Computed values

formula; symmetry; functional; remark; result; expt.
MgCdZn2Te4; I-42m; r²SCAN+rVV10; -; "largest phonon frequency in the Brillouin zone 286 cm^-1; frequency of the uppermost LO branch as q → 0 286 cm^-1; phonon band centre 129 cm^-1; TD derived from the average phonon frequency 248 K; width of the widest forbidden frequency range between phonon bands 62 cm^-1; zero-point energy correction 24.0 meV atom⁻¹"; -
6H-perovskite Ba3ZnSb2O9; -; r2SCAN; -; "largest phonon frequency in the Brillouin zone 754 cm^-1; phonon band centre 296 cm^-1; TD derived from the average phonon frequency 568 K; width of the widest forbidden frequency range between phonon bands 24 cm^-1; zero-point energy correction 55.1 meV atom⁻¹; cV(298 K) 0.353 kJ/(kg K)"; -
NaSn2Cl5; Pnnm, no. 58; r²SCAN+rVV10; -; "largest phonon frequency in the Brillouin zone 282 cm^-1; frequency of the uppermost LO branch as q → 0 282 cm^-1; phonon band centre 131 cm^-1; TD derived from the average phonon frequency 250 K; width of the widest forbidden frequency range between phonon bands 0 cm^-1; zero-point energy correction 24.3 meV atom⁻¹"; -
RbVCl3; P63/mmc, no. 194; r²SCAN+U+rVV10; -; "largest phonon frequency in the Brillouin zone 333 cm^-1; frequency of the uppermost LO branch as q → 0 328 cm^-1; phonon band centre 158 cm^-1; TD derived from the average phonon frequency 304 K; width of the widest forbidden frequency range between phonon bands 0 cm^-1; zero-point energy correction 29.5 meV atom⁻¹"; -
Mg2Al3CrS8; R-3m, no. 166; r2SCAN; -; "largest phonon frequency in the Brillouin zone 464 cm^-1; frequency of the uppermost LO branch as q → 0 460 cm^-1; phonon band centre 267 cm^-1; TD derived from the average phonon frequency 512 K; width of the widest forbidden frequency range between phonon bands 0 cm^-1; zero-point energy correction 49.6 meV atom⁻¹"; -
CdSiAsP; I212121; r2SCAN; -; "largest phonon frequency in the Brillouin zone 479 cm^-1; frequency of the uppermost LO branch as q → 0 479 cm^-1; phonon band centre 229 cm^-1; TD derived from the average phonon frequency 439 K; width of the widest forbidden frequency range between phonon bands 62 cm^-1; zero-point energy correction 42.5 meV atom⁻¹"; -
gallium monotelluride; R3m, no. 160; r²SCAN+rVV10; -; "largest phonon frequency in the Brillouin zone 287 cm^-1; phonon band centre 135 cm^-1; TD derived from the average phonon frequency 259 K; width of the widest forbidden frequency range between phonon bands 73 cm^-1; zero-point energy correction 25.1 meV atom⁻¹; cV(298 K) 0.242 kJ/(kg K)"; GaTe (monoclinic, C2/m): Debye temperature 158 K
IrSiS; P21/c, no. 14; r2SCAN; -; "largest phonon frequency in the Brillouin zone 527 cm^-1; phonon band centre 284 cm^-1; TD derived from the average phonon frequency 544 K; width of the widest forbidden frequency range between phonon bands 46 cm^-1; zero-point energy correction 52.7 meV atom⁻¹; cV(298 K) 0.250 kJ/(kg K)"; -
MnGaGe; P4/nmm, no. 129; r2SCAN; -; "largest phonon frequency in the Brillouin zone 281 cm^-1; phonon band centre 154 cm^-1; TD derived from the average phonon frequency 296 K; width of the widest forbidden frequency range between phonon bands 0 cm^-1; zero-point energy correction 28.7 meV atom⁻¹; cV(298 K) 0.360 kJ/(kg K)"; -
HgCd2Se3; Cc; r²SCAN+rVV10; -; "largest phonon frequency in the Brillouin zone 199 cm^-1; frequency of the uppermost LO branch as q → 0 199 cm^-1; phonon band centre 116 cm^-1; TD derived from the average phonon frequency 223 K; width of the widest forbidden frequency range between phonon bands 22 cm^-1; zero-point energy correction 21.6 meV atom⁻¹"; -
Cs3RbK2Bi2; P3m1, no. 156; r²SCAN+rVV10; may be too low, without LO-TO splitting; largest phonon frequency in the Brillouin zone 114 cm^-1; -
Cu3SbS4; Pmn21; r2SCAN; may be too low, without LO-TO splitting; largest phonon frequency in the Brillouin zone 337 cm^-1; -
C7H5Br2O2Re; P21/m; r²SCAN+rVV10; -; "largest phonon frequency in the Brillouin zone 3263 cm^-1; frequency of the uppermost LO branch as q → 0 3263 cm^-1; phonon band centre 899 cm^-1; TD derived from the average phonon frequency 1725 K; width of the widest forbidden frequency range between phonon bands 1129 cm^-1; zero-point energy correction 167.2 meV atom⁻¹"; -
InNbTeO5(TeO3); Pca21, no. 29; r2SCAN; -; "largest phonon frequency in the Brillouin zone 922 cm^-1; phonon band centre 349 cm^-1; TD derived from the average phonon frequency 669 K; width of the widest forbidden frequency range between phonon bands 13 cm^-1; zero-point energy correction 64.8 meV atom⁻¹; cV(298 K) 0.390 kJ/(kg K)"; -
lanthanum indium oxide; P63cm, no. 185; r2SCAN; -; "largest phonon frequency in the Brillouin zone 633 cm^-1; frequency of the uppermost LO branch as q → 0 633 cm^-1; phonon band centre 287 cm^-1; TD derived from the average phonon frequency 551 K; width of the widest forbidden frequency range between phonon bands 0 cm^-1; zero-point energy correction 53.4 meV atom⁻¹"; -
Zr6Co23; Fm-3m, no. 225; r2SCAN; -; "largest phonon frequency in the Brillouin zone 319 cm^-1; phonon band centre 197 cm^-1; TD derived from the average phonon frequency 378 K; width of the widest forbidden frequency range between phonon bands 0 cm^-1; zero-point energy correction 36.7 meV atom⁻¹; cV(298 K) 0.351 kJ/(kg K)"; -
ScPd; Pm-3m; r2SCAN; -; "largest phonon frequency in the Brillouin zone 273 cm^-1; phonon band centre 133 cm^-1; TD derived from the average phonon frequency 255 K; width of the widest forbidden frequency range between phonon bands 21 cm^-1; zero-point energy correction 24.7 meV atom⁻¹; cV(298 K) 0.316 kJ/(kg K)"; Debye temperature 310 K (CsCl type, calorimetric, extrapolated to 0 K)
MgZnHfO4; Imma, no. 74; r2SCAN; -; "largest phonon frequency in the Brillouin zone 702 cm^-1; frequency of the uppermost LO branch as q → 0 696 cm^-1; phonon band centre 353 cm^-1; TD derived from the average phonon frequency 677 K; width of the widest forbidden frequency range between phonon bands 26 cm^-1; zero-point energy correction 65.6 meV atom⁻¹"; -
kieserite-type MgSeO4·H2O; C2/c; r2SCAN; -; "largest phonon frequency in the Brillouin zone 3360 cm^-1; frequency of the uppermost LO branch as q → 0 3359 cm^-1; phonon band centre 707 cm^-1; TD derived from the average phonon frequency 1356 K; width of the widest forbidden frequency range between phonon bands 1629 cm^-1; zero-point energy correction 131.5 meV atom⁻¹"; -
Zn2AlCr3S8; R-3m, no. 166; r2SCAN; -; "largest phonon frequency in the Brillouin zone 420 cm^-1; frequency of the uppermost LO branch as q → 0 411 cm^-1; phonon band centre 254 cm^-1; TD derived from the average phonon frequency 486 K; width of the widest forbidden frequency range between phonon bands 0 cm^-1; zero-point energy correction 47.2 meV atom⁻¹"; -
palladium triphosphide; Im-3, no. 204; r2SCAN; -; "largest phonon frequency in the Brillouin zone 459 cm^-1; phonon band centre 262 cm^-1; TD derived from the average phonon frequency 503 K; width of the widest forbidden frequency range between phonon bands 31 cm^-1; zero-point energy correction 48.8 meV atom⁻¹; cV(298 K) 0.432 kJ/(kg K)"; -
CrSbTe; P213, no. 198; r2SCAN; may be too low, without LO-TO splitting; largest phonon frequency in the Brillouin zone 230 cm^-1; -
Cu2Si2AsP3; C2; r2SCAN; -; "largest phonon frequency in the Brillouin zone 463 cm^-1; phonon band centre 254 cm^-1; TD derived from the average phonon frequency 487 K; width of the widest forbidden frequency range between phonon bands 51 cm^-1; zero-point energy correction 47.2 meV atom⁻¹; cV(298 K) 0.491 kJ/(kg K)"; -
Ga2SiO4F2; Pnma, no. 62; r2SCAN; -; "largest phonon frequency in the Brillouin zone 999 cm^-1; frequency of the uppermost LO branch as q → 0 999 cm^-1; phonon band centre 433 cm^-1; TD derived from the average phonon frequency 830 K; width of the widest forbidden frequency range between phonon bands 177 cm^-1; zero-point energy correction 80.5 meV atom⁻¹"; -
Hg-1201; P4/mmm, no. 123; r2SCAN; -; "largest phonon frequency in the Brillouin zone 662 cm^-1; frequency of the uppermost LO branch as q → 0 662 cm^-1; phonon band centre 235 cm^-1; TD derived from the average phonon frequency 451 K; width of the widest forbidden frequency range between phonon bands 0 cm^-1; zero-point energy correction 43.7 meV atom⁻¹"; -
Sr2YPtO6; P21/c; r2SCAN; may be too low, without LO-TO splitting; largest phonon frequency in the Brillouin zone 741 cm^-1; -
AgZn2GaS4; I-42m, no. 121; r2SCAN; -; "largest phonon frequency in the Brillouin zone 387 cm^-1; frequency of the uppermost LO branch as q → 0 387 cm^-1; phonon band centre 204 cm^-1; TD derived from the average phonon frequency 392 K; width of the widest forbidden frequency range between phonon bands 39 cm^-1; zero-point energy correction 38.0 meV atom⁻¹"; -
rock-salt AgCl; Fm-3m; r2SCAN; -; "largest phonon frequency in the Brillouin zone 196 cm^-1; frequency of the uppermost LO branch as q → 0 180 cm^-1; phonon band centre 99 cm^-1; TD derived from the average phonon frequency 189 K; width of the widest forbidden frequency range between phonon bands 0 cm^-1; zero-point energy correction 18.3 meV atom⁻¹"; zone-centre LO phonon 196 cm⁻¹ (NaCl type), Debye temperature 180 K (calorimetric, fit at T near theta/2)
BaSi6ON8; Imm2, no. 44; r2SCAN; -; "largest phonon frequency in the Brillouin zone 1238 cm^-1; frequency of the uppermost LO branch as q → 0 1238 cm^-1; phonon band centre 570 cm^-1; TD derived from the average phonon frequency 1094 K; width of the widest forbidden frequency range between phonon bands 43 cm^-1; zero-point energy correction 106.0 meV atom⁻¹"; -
Ga7Te10; R32, no. 155; r²SCAN+rVV10; -; "largest phonon frequency in the Brillouin zone 255 cm^-1; phonon band centre 127 cm^-1; TD derived from the average phonon frequency 244 K; width of the widest forbidden frequency range between phonon bands 14 cm^-1; zero-point energy correction 23.6 meV atom⁻¹; cV(298 K) 0.231 kJ/(kg K)"; -
Ba2Mg3Si4; C2/m; r2SCAN; may be too low, without LO-TO splitting; largest phonon frequency in the Brillouin zone 398 cm^-1; -
Ni2MnAl; Fm-3m, no. 225; r2SCAN; -; "largest phonon frequency in the Brillouin zone 336 cm^-1; phonon band centre 222 cm^-1; TD derived from the average phonon frequency 426 K; width of the widest forbidden frequency range between phonon bands 43 cm^-1; zero-point energy correction 41.3 meV atom⁻¹; cV(298 K) 0.452 kJ/(kg K)"; -